crystal & symmetry & case & method & remark & result & measured \\
\hline
K2Cu2TiSe4 & C222 & - & r²SCAN & - & ΔHf -1.1 eV/atom & - \\
Fe7Pt & Cmmm & +2% biaxial strain in the (010) plane, other dimensions held & MEAM (force field) & doubtful: it relaxed to a cell whose proportions differ from the given one's by over 8% & energy difference ΔE with respect to the unstrained lattice 11.46 meV/atom; average in-plane stress (tensile positive) 7.079 GPa & - \\
NbAu2 & P6/mmm & -4.5% biaxial strain in the (11-20) plane & rSCAN & - & mean density of states in a window of roughly ±0.2 eV centred on EF 0.291 states/eV per atom & - \\
Nb2C & Pnnm & - & r²SCAN & - & calculated density 7.823 g/cc; nearest-neighbor distance averaged over all atoms 2.170 Å; a 4.936 Å; unit-cell edge length b 5.529 Å; cell length c 3.077 Å; average nearest-neighbor distance at the 3-coordinate Nb site 2.199 Å & Nb2C (hexagonal): density = 7.8 g/cm³ (298 K) \\
ZrTiO4 & P-42_1m & - & PBEsol & doubtful & me* 1.18 m_0 & - \\
CaIn2Se4 & P-42m & - & r²SCAN & doubtful & mh* (harmonic average over directions) 1.741 m_0 & - \\
Sr2IrInO6 & C2/m & -0.75% biaxial strain in the (001) plane & MACE-MPA-0 (machine-learned potential) & - & energy difference ΔE with respect to the unstrained lattice 0.880 meV/atom; average in-plane stress (tensile positive) -1.390 GPa & - \\
ZrCo2Ga Heusler alloy & - & -2% biaxial strain in the (001) plane & PET-OMat-S (machine-learned potential) & - & atomic volume 14 Å^3/atom & - \\
RbCdSbCl6 & P312 & +2.4% biaxial strain in the (0001) plane & HSE06 & - & calculated Eg (direct) 4.325 eV; energy difference ΔE with respect to the unstrained lattice 3.574 meV/atom; average in-plane stress (tensile positive) 0.764 GPa & - \\
MgHg3S2Se2 & R-3m & on the lattice of MgPb3S2Se2 & PBEsol & - & calculated Eg 0.0 eV & - \\
Na2Ba2UO2S4 & P-1 & +3.6% uniaxial strain along [001] & r²SCAN & - & calculated Eg 1.4 eV & - \\
Nb4CrFeB4 & P4/m & - & HSE06 & - & calculated Eg 0.0 eV & - \\
Ca2MgRhO6 & R-3 & - & PBEsol+DMFT & not the ground state & largest lasting magnetic moment of any d shell in the paramagnetic regime 1.492 μ_B; largest instantaneous d-electron local moment 2.046 μ_B & - \\
YAu4Ag2 & I4/mmm & - & r²SCAN & - & R at 589 nm 70.49 %; RI at 589 nm 1.416; imaginary part of the refractive index at 589 nm 3.655; imaginary part of the refractive index at 193 nm 1.631 & - \\
Ba2STe & P4/nmm & - & WC & - & calculated Eg 1.4 eV & - \\
YScAl2N4 & I-4m2 & - & LMBJ & doubtful & me* 0.52 m_0 & - \\